Calculated properties

| Crystal | Case | Theory | Remark | Infrared intensity gained (per cell, as that of one line of the same height) [km/mol] |
|---|---|---|---|---|
| clean Si(111)-2×2 with adatoms | gain peak (mostly the scissor of PH2 bonded to Si) in the infrared difference spectrum (after less before, reacting groups only, field normal to the surface, 20 cm-1 line width) of the step PH3(g) → PH2* + H* (at an adatom and the nearest rest atom (bare Si and bare Si)), 1.5 nm² cell | r²SCAN+rVV10 | not checked against measurements; this method's intensities are noisy on Si and Ge, and weak ones by twofold or more; the product may have lower forms | 1.7 |
| SiO2(101) (α-cristobalite, 4.9 single silanols/nm²) | gain peak (mostly the O-H stretch of OH bonded to Si) in the infrared difference spectrum (after less before, reacting groups only, field normal to the surface, 20 cm-1 line width) of the step O-H* + SiH3(NiPr2) → O-SiH3* + HNiPr2, 1.6 nm² cell | r²SCAN+rVV10 | not checked against measurements; the product may have lower forms | 31 |